First-principles data

crystal	symmetry	case	theory	remark	result
barium copper sulfide (BaCu₂S₂)	Pnma, orthorhombic	-	the study of doping limits (r2SCAN, against HSE06's band edges)	-	n-type doping limit below the conduction-band bottom 1.587 eV; p-type doping limit above the valence-band top -0.56 eV
InGaBi2	I-42d	(110) surface	r2SCAN+rVV10	-	surface energy 0.47 J/m2
bismuth tin selenide (Bi₂Sn₂Se₅)	P-3m1, trigonal	-	vdW-DF-cx	-	net moment 0.00 μB/atom
hafnium rhodium germanide (HfRhGe₂)	Pbam, orthorhombic	-	r²SCAN	-	density 10.94 g/cm³; energy above competing phases 48 meV/atom; cohesive energy 5.54 eV/atom; states at Fermi level 0.53 per eV per atom
palladium aluminum silicide (Pd₄AlSi)	Pmc2₁, orthorhombic	(010)-oriented surface, slab: large	r²SCAN	-	adsorption energy of H by r2SCAN -0.22 eV; adsorption energy of S by r2SCAN -1.161 eV; adsorption energy of H less that of S by r2SCAN 0.94 eV
niobium nitride (Nb₅N₆)	P6₃/mcm, hexagonal	-	r²SCAN	-	net moment 0.00 μB/atom
intermetallic NiPt₃Ga	Cmcm, orthorhombic	-	r²SCAN	-	net moment 0.24 μB/atom
yttrium tungsten germanide (Y₂W₃Ge₄)	Pnma, orthorhombic	-	r²SCAN	-	volume 17.6 Å³/atom
Al1 Cu1 S1 Te1 (011)	I2₁2₁2₁, orthorhombic	against: CdTe	r2SCAN+rVV10	from the mean of two faces 0.6 eV apart	semilocal ionisation energy 5.32 eV; semilocal electron affinity 4.17 eV
Ga15NbSe40	P1	-	r2SCAN+rVV10	-	shear modulus 13 GPa; Young's modulus 32 GPa
ordered Ge₀.₁₂₅Si₀.₈₇₅	P-43m, cubic	-	r2SCAN+rVV10	-	computed band gap 0.55 eV
lithium gold niobium oxide (Li₃AuNb₈O₂₂)	P1, triclinic	-	r2SCANh	-	net moment 0.00 μB/atom
Ca1 Ni1 O6 Si2	C2/c, monoclinic	-	r2SCAN+U	-	shear modulus 70 GPa; Young's modulus 176 GPa
calcium aluminum nitride (Ca₃Al₃N₅)	P-1, triclinic	(10-1)-oriented surface	G0W0 from r2SCAN, with the vacuum from r2SCAN	-	ionisation energy by G0W0 4.37 eV; electron affinity by G0W0 0.07 eV
zirconium molybdenum nitride (ZrMoN₂)	P6₃/mmc, hexagonal	(10-12)-oriented surface	r²SCAN	-	surface energy 1.50 J/m2
Zn2AuAlS4	I-42m	-	HSE06	-	computed least direct gap 2.61 eV
copper manganese arsenide (MnCuAs)	Pnma, orthorhombic	Li at an interstitial site	r²SCAN	may include the filling of a band, with the framework broken	binding energy of one added Li atom -1.04 eV
HfV2O7	Pa-3	-	r²SCAN	-	net moment 0.00 μB/atom
CsSrCl3	Pnma	(101) surface	r2SCAN+rVV10	-	surface energy 0.30 J/m2
Cd2Zn2Te3Se	C2	-	r²SCAN	-	net moment 0.00 μB/atom
half-Heusler MnPtSb (110)	-	-	r²SCAN	-	work function 4.60 eV
La2Sb	I4/mmm	-	r²SCAN	the magnetic order is undecided	largest atomic moment 0.21 μB; magnetisation 0.10 T; size of the spin polarisation at Fermi level 13 %; lead of parallel spins over the best other order 3 meV per magnetic atom
Cd1 Cu2 S2 Se2 Sn1	C2, monoclinic	-	the study of doping limits (r2SCAN, against HSE06's band edges)	-	n-type doping limit below the conduction-band bottom 0.153 eV; p-type doping limit above the valence-band top 0.12 eV
barium copper cadmium sulfide (Ba₂Cu₂Cd₂S₅)	C2/m, monoclinic	-	DD-r2SCANH with spin-orbit coupling	-	excess of the least direct gap over the band gap by DD-r2SCANH 0.00 eV